Simulation summary

[DFT (PBE)] Al4PAs2Sb (space group R3m) (remark: doubtful): ε_s = 12.0
[DFT (PBEsol)] PbSe5Sn4(100) surface (space group I4/mmm, no. 139), 6.3 Å film: average nearest-neighbor distance ⟨d_NN⟩ = 2.821 Å, film thickness (nucleus to nucleus) = 4.101 Å, shortest interatomic distance = 2.702 Å
[revPBE+D3(BJ)] wurtzite GaN: calculated minimum direct band gap = 1.839 eV; vs measured: band gap = 3.4 eV (2H)
[PET-OMat-S (machine-learned potential)] Al2GaPtRu2 (space group Cmmm, no. 65): volume = 13.9 Å³ per atom
[PBE+D3(BJ)] Al2Cu (space group P-3m1, no. 164): D(E) averaged from about 0.4 eV below to about 0.4 eV above E_F = 0.253 states/eV per atom
[DFT (PBEsol)] CsCuO (space group Cmcm, no. 63): calculated minimum direct band gap = 1.121 eV
[SCAN] Sb2Se2SnTe2 (space group R3m, no. 160) (remark: doubtful: it includes the strain energy of another functional's geometry): enthalpy of formation = -0.21 eV atom⁻¹
[optB88-vdW] ordered In0.5Ga0.5Se (space group R3m, no. 160), sheet, 4 layers: m_e* = 0.15 m_e